First-principles data

compound, symmetry, case, method, remark, result
ZrO2, P21/c, "baddeleyite structure, axes a < b < c, β = 99°, in tension along [100], other stresses relaxed", DFT-r2SCAN, -, volume change at 1% tensile strain 0.5 %; volume change at 2.5% tensile strain 1.2 %; volume change at 5% tensile strain 2.3 %; volume change at 7.5% tensile strain 3.4 %; volume change at 8.8% tensile strain 3.9 %; volume change at 10% tensile strain 4.5 %
Ru, #194, "in tension along [2-1-13], other stresses relaxed", DFT-r2SCAN, past the first instability in r2SCAN, volume change at 7.5% tensile strain 3.7 %; volume change at 8.8% tensile strain 4.2 %; volume change at 10% tensile strain 4.6 %; volume change at 11.1% tensile strain 4.9 %; volume change at 12.5% tensile strain 5.2 %; volume change at 15% tensile strain 5.1 %
GaSb, #216, "under a constant hydrostatic pressure of 4 GPa, in shear on (111) along [11-2], other stresses relaxed, stress and strain counted from the hydrostatic state", DFT-r2SCAN, -, change in volume when sheared to 21% strain -1.1 %; change in volume when sheared to 24.5% strain -1.6 %; change in volume when sheared to 26.3% strain -2.0 %; change in volume when sheared to 28% strain -2.3 %; change in volume when sheared to 29.8% strain -2.6 %; change in volume when sheared to 31.5% strain -3.0 %
PtAl2, #225, "fluorite-type structure, in shear on (110) along [1-10], other stresses relaxed", DFT-r2SCAN, -, change in volume when sheared to 1.4% strain 0.0 %; change in volume when sheared to 3.5% strain 0.0 %; change in volume when sheared to 7% strain 0.0 %; change in volume when sheared to 10.5% strain 0.0 %
Co, #194, "under a constant hydrostatic pressure of 8 GPa, in tension along [0001], other stresses relaxed, stress and strain counted from the hydrostatic state", DFT-PBEsol, past the first instability in PBEsol, volume change at 27.5% tensile strain 18.7 %; volume change at 30% tensile strain 20.6 %; volume change at 32.5% tensile strain 22.5 %; volume change at 35% tensile strain 24.5 %; volume change at 37.5% tensile strain 26.4 %
Ge, Fd-3m, "ordered alloy with Bi on 1 of 16 Ge sites, neutral Ge15Bi cell of symmetry F-43m, in tension along [111], other stresses relaxed", DFT-r2SCAN, -, volume change at 1% tensile strain 0.5 %; volume change at 2.5% tensile strain 1.3 %; volume change at 5% tensile strain 2.9 %; volume change at 7.5% tensile strain 4.6 %; volume change at 10% tensile strain 6.5 %; volume change at 11.2% tensile strain 7.4 %
NiGe, #62, "MnP-type structure, axes b < a < c, in shear on (101) along [010], other stresses relaxed", DFT-r2SCAN, -, change in volume when sheared to 1.4% strain 0.0 %; change in volume when sheared to 3.5% strain 0.1 %; change in volume when sheared to 7% strain 0.6 %; change in volume when sheared to 8.8% strain 0.9 %; change in volume when sheared to 10.5% strain 1.4 %
MgAl2O4, #227, "spinel structure, in tension along [100], other stresses relaxed", DFT-r2SCAN, -, volume change at 1% tensile strain 0.3 %; volume change at 2.5% tensile strain 0.7 %; volume change at 5% tensile strain 1.6 %; volume change at 7.5% tensile strain 2.5 %; volume change at 10% tensile strain 3.5 %; volume change at 12.5% tensile strain 4.6 %
NbN, #225, "in compression along [100], other stresses relaxed", DFT-r2SCAN, "in r2SCAN the structure is unstable, or nearly so, even before it's strained", ΔV/V0 at a compressive strain of 0.8% -0.5 %; ΔV/V0 at a compressive strain of 2% -1.3 %; ΔV/V0 at a compressive strain of 4% -2.4 %; ΔV/V0 at a compressive strain of 6% -3.7 %; ΔV/V0 at a compressive strain of 8% -4.7 %; ΔV/V0 at a compressive strain of 10% -5.7 %
BaF2, Fm-3m, "fluorite-type structure, in shear on (001) along [110], other stresses relaxed", DFT-r2SCAN, -, change in volume when sheared to 21% strain 0.2 %
AlN, #186, "ordered O-for-N substitution (1 per 8 N sites), wurtzite structure, neutral Al8N7O cell of symmetry P1, in tension along [0001], other stresses relaxed", DFT-r2SCAN, "the cell distorts with no load, and only one orientation of that was followed; a metastable form, as the cell has a lower one with no load", volume change at 13.3% tensile strain 10.0 %; volume change at 13.6% tensile strain 10.4 %
Al3Sc, Pm-3m, "L12 structure, in compression along [110], other stresses relaxed", DFT-r2SCAN, past the first instability in r2SCAN, ΔV/V0 at a compressive strain of 30% -21.5 %
CdSe, #216, "in tension along [100], other stresses relaxed", DFT-r2SCAN, -, volume change at 1% tensile strain 0.2 %; volume change at 2.5% tensile strain 0.4 %; volume change at 5% tensile strain 0.7 %; volume change at 7.5% tensile strain 1.1 %; volume change at 10% tensile strain 1.4 %; volume change at 12.5% tensile strain 1.8 %
CdTe, #216, "in tension along [210], other stresses relaxed", DFT-r2SCAN, -, volume change at 15% tensile strain 2.7 %; volume change at 17.5% tensile strain 2.5 %; volume change at 20% tensile strain 2.0 %; volume change at 22.5% tensile strain 0.7 %; volume change at 25% tensile strain -0.9 %; volume change at 27.5% tensile strain -3.1 %
NiSi2, #225, "fluorite-type structure, in shear on (111) along [11-2], other stresses relaxed", DFT-r2SCAN, -, change in volume when sheared to 21% strain 1.4 %; change in volume when sheared to 23.8% strain 2.1 %; change in volume when sheared to 24.5% strain 2.3 %; change in volume when sheared to 25.4% strain 2.6 %; change in volume when sheared to 26.2% strain 3.1 %; change in volume when sheared to 28% strain 4.0 %
MoP, #187, "WC-type structure, in shear on (0001) along [2-1-10], other stresses relaxed", DFT-r2SCAN, -, change in volume when sheared to 21% strain 3.5 %
GaAs, F-43m, "in shear on (111) along [1-10], other stresses relaxed", DFT-r2SCAN, -, change in volume when sheared to 1.4% strain 0.0 %; change in volume when sheared to 3.5% strain 0.0 %; change in volume when sheared to 7% strain -0.1 %; change in volume when sheared to 10.5% strain -0.1 %; change in volume when sheared to 14% strain -0.3 %; change in volume when sheared to 17.5% strain -0.4 %
InAs, #216, "under a constant hydrostatic tension of 2 GPa, in tension along [100], other stresses relaxed, stress and strain counted from the hydrostatic state", DFT-r2SCAN, -, volume change at 30% tensile strain 15.6 %; volume change at 32.5% tensile strain 16.5 %; volume change at 35% tensile strain 17.4 %; volume change at 37.5% tensile strain 17.8 %; volume change at 40% tensile strain 16.9 %
Ge3N4, #176, "β-Si3N4-type structure, in tension along [10-10], other stresses relaxed", DFT-r2SCAN, -, volume change at 15% tensile strain 6.2 %; volume change at 17.5% tensile strain 7.3 %; volume change at 20% tensile strain 8.4 %; volume change at 22.5% tensile strain 9.8 %
ZnS, F-43m, "in shear on (111) along [11-2], other stresses relaxed", DFT-r2SCAN, -, change in volume when sheared to 1.4% strain 0.0 %; change in volume when sheared to 3.5% strain -0.1 %; change in volume when sheared to 7% strain -0.2 %; change in volume when sheared to 10.5% strain -0.3 %; change in volume when sheared to 14% strain -0.6 %; change in volume when sheared to 17.5% strain -0.9 %
Nb, #229, "in shear on (112) along [11-1], other stresses relaxed", DFT-r2SCAN, the structure may change to another form before the highest stress, change in volume when sheared to 4.4% strain 0.0 %; change in volume when sheared to 5.2% strain 0.1 %; change in volume when sheared to 6.1% strain 0.1 %; change in volume when sheared to 7% strain 0.1 %; change in volume when sheared to 7.9% strain 0.1 %; change in volume when sheared to 8.3% strain 0.1 %
ZrSi2, Cmcm, "C49 structure, axes c < a < b, in tension along [001], other stresses relaxed", DFT-r2SCAN, -, volume change at 1% tensile strain 0.5 %; volume change at 2.5% tensile strain 1.3 %; volume change at 5% tensile strain 2.6 %; volume change at 7.5% tensile strain 3.8 %
NbAl3, #139, "D022 structure, in shear on (001) along [110], other stresses relaxed", DFT-r2SCAN, past the first instability in r2SCAN, change in volume when sheared to 21% strain 3.5 %; change in volume when sheared to 24.5% strain 4.7 %; change in volume when sheared to 28% strain 5.9 %